compound & case & theory & remark & result \\
\hline
second transition state in the aqueous cleavage of the Si-Si bond of SiF3-SiH3 (a cluster model of silicon) by OH⁻ & 3 further explicit waters, etchant at 1 mol/L, associative path; at this point: 2 H transfers & ωB97M-V/SMD//B3LYP-D4 & - & Wiberg bond order (WBO) of the silicon–silicon bond to the leaving group 0.90; partial charge on the central Si from IAO population analysis 1.65 e; partial charge on the leaving silicon from intrinsic atomic orbital analysis 0.29 e \\
second transition state in the aqueous oxidation of the Si-Si bond of SiH(OSiH3)2-SiH3 (a cluster model of silicon's native oxide) by HO2⁻ & 3 further explicit waters, etchant at 1 mol/L, multistep oxidation; at this point: Si-O forms, Si-Si breaks and O-O breaks & ωB97M-V/SMD//B3LYP-D4 & - & Wiberg bond order (WBO) of the silicon–silicon bond to the leaving group 0.64; partial charge on the central Si from IAO population analysis 1.34 e; partial charge on the leaving silicon from intrinsic atomic orbital analysis 0.30 e \\
second transition state in the aqueous cleavage of the Si-Si bond of SiH2(OH)-Si(GeH3)3 (a cluster model of SiGe) by HF2⁻ & 3 further explicit waters, etchant at 1 mol/L, associative path; at this point: Si-Si breaks & ωB97M-V/SMD//B3LYP-D4 & - & Wiberg bond order (WBO) of the silicon–silicon bond to the leaving group 0.23; partial charge on the central Si from IAO population analysis 1.36 e; partial charge on the leaving silicon from intrinsic atomic orbital analysis -0.33 e \\
intermediate in the aqueous oxidation of the Si-Si bond of Si(OH)3-SiH3 (a cluster model of silicon) by HO2⁻ & 6 further explicit waters, etchant at 1 mol/L, multistep oxidation; at this point: adduct & ωB97M-V/SMD//B3LYP-D4 & - & Wiberg bond order (WBO) of the silicon–silicon bond to the leaving group 0.81; partial charge on the central Si from IAO population analysis 1.54 e; partial charge on the leaving silicon from intrinsic atomic orbital analysis 0.22 e \\
second transition state in the aqueous oxidation of the Si-Si bond of SiH2(OH)-SiH2SiH3 (a cluster model of silicon) by peracetic acid & 3 further explicit waters, etchant at 1 mol/L, multistep oxidation; at this point: Si-O forms, Si-Si breaks and O-O breaks & ωB97M-V/SMD//B3LYP-D4 & - & Wiberg bond order (WBO) of the silicon–silicon bond to the leaving group 0.76; partial charge on the central Si from IAO population analysis 1.01 e; partial charge on the leaving silicon from intrinsic atomic orbital analysis 0.13 e \\
second transition state in the aqueous cleavage of the Si-Si bond of Si(OSiH3)(SiH3)2-SiH3 (a cluster model of silicon under its native oxide) by water & 3 further explicit waters, in pure water, associative path; at this point: Si-Si breaks & ωB97M-V/SMD//B3LYP-D4 & - & Wiberg bond order (WBO) of the silicon–silicon bond to the leaving group 0.10; partial charge on the central Si from IAO population analysis 1.03 e; partial charge on the leaving silicon from intrinsic atomic orbital analysis -0.25 e \\
the first transition state in the aqueous cleavage of the Si-Si bond of Si(OH)F-Si on an edge of a ten-atom cage cut from silicon and capped with H, as on a (100) face (a cluster model of silicon) by OH⁻ & 3 further explicit waters, etchant at 1 mol/L, associative path; at this point: Si-O forms and H transfer & ωB97M-V/SMD//B3LYP-D4 & - & Wiberg bond order (WBO) of the silicon–silicon bond to the leaving group 0.90; partial charge on the central Si from IAO population analysis 1.17 e; partial charge on the leaving silicon from intrinsic atomic orbital analysis -0.03 e; Wiberg bond order (WBO) of the forming silicon–oxygen bond 0.21 \\
intermediate in the aqueous oxidation of the Si-Si bond of Si(SiH3)2(OH)-SiH3 (a cluster model of silicon) by H2O2 & 3 further explicit waters, etchant at 1 mol/L, multistep oxidation; at this point: adduct & ωB97M-V/SMD//B3LYP-D4 & - & Wiberg bond order (WBO) of the silicon–silicon bond to the leaving group 0.79; partial charge on the central Si from IAO population analysis 0.68 e; partial charge on the leaving silicon from intrinsic atomic orbital analysis 0.18 e \\
second transition state in the aqueous cleavage of the Si-Si bond of Si(GeH3)2(OH)-SiH3 (a cluster model of SiGe) by OH⁻ & 3 further explicit waters, etchant at 1 mol/L, associative path; at this point: Si-Si breaks & ωB97M-V/SMD//B3LYP-D4 & - & Wiberg bond order (WBO) of the silicon–silicon bond to the leaving group 0.34; partial charge on the central Si from IAO population analysis 1.02 e; partial charge on the leaving silicon from intrinsic atomic orbital analysis -0.17 e \\
second transition state in the aqueous cleavage of the Si-Si bond of Si(OH)3-SiH3 (a cluster model of silicon) by water (helped by F⁻) & 3 further explicit waters, etchant at 1 mol/L, associative path; at this point: Si-Si breaks and H transfer & ωB97M-V/SMD//B3LYP-D4 & - & Wiberg bond order (WBO) of the silicon–silicon bond to the leaving group 0.36; partial charge on the central Si from IAO population analysis 1.80 e; partial charge on the leaving silicon from intrinsic atomic orbital analysis -0.19 e \\
intermediate in the aqueous cleavage of the Si-Si bond of SiH2(SiH3)-SiH3 (a cluster model of silicon) by HF2⁻ with NH4⁺ & 3 further explicit waters, etchant at 1 mol/L, its parts already together, associative path; at this point: adduct & ωB97M-V/SMD//B3LYP-D4 & - & Wiberg bond order (WBO) of the silicon–silicon bond to the leaving group 0.97; partial charge on the central Si from IAO population analysis 0.48 e; partial charge on the leaving silicon from intrinsic atomic orbital analysis 0.33 e; Wiberg bond order (WBO) of the new silicon–fluorine bond 0.25 \\
the second transition state in the aqueous oxidation of the Si-Si bond of SiH2(OH)-SiH2BH3⁻ (a cluster model of boron-doped silicon) by HO2⁻ & 3 further explicit waters, etchant at 1 mol/L, multistep oxidation; at this point: Si-O forms, Si-Si breaks, O-O breaks and H transfer & ωB97M-V/SMD//B3LYP-D4 & continuum solvation is poor at so high a charge & Wiberg bond order (WBO) of the silicon–silicon bond to the leaving group 0.75; partial charge on the central Si from IAO population analysis 0.96 e; partial charge on the leaving silicon from intrinsic atomic orbital analysis 0.30 e \\
first transition state in the aqueous cleavage of the Si-Si bond of Si(SiH3)(OH)F-SiH3 (a cluster model of silicon) by OH⁻ & 3 further explicit waters, etchant at 1 mol/L, associative path; at this point: Si-O forms and 2 H transfers & ωB97M-V/SMD//B3LYP-D4 & - & Wiberg bond order (WBO) of the silicon–silicon bond to the leaving group 0.92; partial charge on the central Si from IAO population analysis 1.14 e; partial charge on the leaving silicon from intrinsic atomic orbital analysis 0.31 e; Wiberg bond order (WBO) of the forming silicon–oxygen bond 0.11 \\
intermediate in the aqueous oxidation of the Si-Si bond of Si(SiH3)(OH)F-SiH3 (a cluster model of silicon) by HO2⁻ & 3 further explicit waters, etchant at 1 mol/L, multistep oxidation; at this point: adduct & ωB97M-V/SMD//B3LYP-D4 & - & Wiberg bond order (WBO) of the silicon–silicon bond to the leaving group 0.88; partial charge on the central Si from IAO population analysis 1.15 e; partial charge on the leaving silicon from intrinsic atomic orbital analysis 0.29 e \\
the intermediate in the aqueous cleavage of the Si-Si bond of Si(OH)3-SiH3 (a cluster model of silicon) by HF with H3O⁺ & 3 further explicit waters, etchant at 1 mol/L, its parts already together, associative path; at this point: adduct & ωB97M-V/SMD//B3LYP-D4 & - & Wiberg bond order (WBO) of the silicon–silicon bond to the leaving group 0.89; partial charge on the central Si from IAO population analysis 1.56 e; partial charge on the leaving silicon from intrinsic atomic orbital analysis 0.28 e; Wiberg bond order (WBO) of the new silicon–fluorine bond 0.45 \\
first transition state in the aqueous cleavage of the Si-Si bond of Si(SiH3)2(OH)-SiH3 (a cluster model of silicon) by water (helped by HF) & 3 further explicit waters, etchant at 1 mol/L, associative path; at this point: Si-O forms and H transfer & ωB97M-V/SMD//B3LYP-D4 & - & Wiberg bond order (WBO) of the silicon–silicon bond to the leaving group 0.86; partial charge on the central Si from IAO population analysis 0.60 e; partial charge on the leaving silicon from intrinsic atomic orbital analysis 0.23 e; Wiberg bond order (WBO) of the forming silicon–oxygen bond 0.23 \\
second transition state in the aqueous cleavage of the Si-Si bond of SiHF2-SiH3 (a cluster model of silicon) by F⁻ & 3 further explicit waters, etchant at 1 mol/L, associative path; at this point: Si-O forms & ωB97M-V/SMD//B3LYP-D4 & - & Wiberg bond order (WBO) of the silicon–silicon bond to the leaving group 0.86; partial charge on the central Si from IAO population analysis 1.37 e; partial charge on the leaving silicon from intrinsic atomic orbital analysis 0.24 e; Wiberg bond order (WBO) of the forming silicon–oxygen bond 0.20 \\
second transition state in the aqueous cleavage of the Si-Si bond of Si(OH)3-SiH2OH (a cluster model of silicon) by F⁻ & 3 further explicit waters, etchant at 1 mol/L, associative path; at this point: Si-Si breaks & ωB97M-V/SMD//B3LYP-D4 & - & Wiberg bond order (WBO) of the silicon–silicon bond to the leaving group 0.28; partial charge on the central Si from IAO population analysis 1.88 e; partial charge on the leaving silicon from intrinsic atomic orbital analysis 0.22 e \\
second transition state in the aqueous oxidation of the Si-Si bond of Si(OH)3-SiH3 (a cluster model of silicon) by H2O2 & 2 further explicit waters, etchant at 1 mol/L, multistep oxidation; at this point: H transfer & ωB97M-V/SMD//B3LYP-D4 & - & Wiberg bond order (WBO) of the silicon–silicon bond to the leaving group 0.84; partial charge on the central Si from IAO population analysis 1.53 e; partial charge on the leaving silicon from intrinsic atomic orbital analysis 0.28 e \\
first transition state in the aqueous oxidation of the Si-Si bond of SiF-Si under the dimer of a nine-atom cage cut from Si(100) and capped with H (a cluster model of silicon) by HO2⁻ & 3 further explicit waters, etchant at 1 mol/L, multistep oxidation; at this point: Si-O forms & ωB97M-V/SMD//B3LYP-D4 & - & Wiberg bond order (WBO) of the silicon–silicon bond to the leaving group 0.95; partial charge on the central Si from IAO population analysis 0.65 e; partial charge on the leaving silicon from intrinsic atomic orbital analysis 0.21 e; Wiberg bond order (WBO) of the forming silicon–oxygen bond 0.13 \\
first transition state in the aqueous oxidation of the Si-Si bond of Si(OSiH3)(SiH3)(OH)-SiH3 (a cluster model of silicon with oxygen) by HO2⁻ & 3 further explicit waters, etchant at 1 mol/L, multistep oxidation; at this point: Si-O forms & ωB97M-V/SMD//B3LYP-D4 & - & Wiberg bond order (WBO) of the silicon–silicon bond to the leaving group 0.91; partial charge on the central Si from IAO population analysis 1.09 e; partial charge on the leaving silicon from intrinsic atomic orbital analysis 0.30 e; Wiberg bond order (WBO) of the forming silicon–oxygen bond 0.21 \\
first transition state in the aqueous cleavage of the Si-Si bond of Si(SiH3)F2-SiH3 (a cluster model of silicon) by water (helped by NH3) & 3 further explicit waters, etchant at 1 mol/L, associative path; at this point: Si-O forms and 2 H transfers & ωB97M-V/SMD//B3LYP-D4 & - & Wiberg bond order (WBO) of the silicon–silicon bond to the leaving group 0.93; partial charge on the central Si from IAO population analysis 1.16 e; partial charge on the leaving silicon from intrinsic atomic orbital analysis 0.33 e; Wiberg bond order (WBO) of the forming silicon–oxygen bond 0.37 \\
first transition state in the aqueous cleavage of the Si-Si bond of SiH(OH)2-SiH3 (a cluster model of silicon) by F⁻ & 3 further explicit waters, etchant at 1 mol/L, associative path; at this point: Si-F forms & ωB97M-V/SMD//B3LYP-D4 & - & Wiberg bond order (WBO) of the silicon–silicon bond to the leaving group 0.93; partial charge on the central Si from IAO population analysis 1.25 e; partial charge on the leaving silicon from intrinsic atomic orbital analysis 0.32 e; Wiberg bond order (WBO) of the forming silicon–fluorine bond 0.18 \\
the first intermediate in the aqueous cleavage of the Si-Si bond of SiH2(OH)-SiH2OH (a cluster model of silicon) by HF2⁻ & 3 further explicit waters, etchant at 1 mol/L, associative path; at this point: adduct & ωB97M-V/SMD//B3LYP-D4 & - & Wiberg bond order (WBO) of the silicon–silicon bond to the leaving group 0.92; partial charge on the central Si from IAO population analysis 0.83 e; partial charge on the leaving silicon from intrinsic atomic orbital analysis 0.80 e; Wiberg bond order (WBO) of the new silicon–fluorine bond 0.38 \\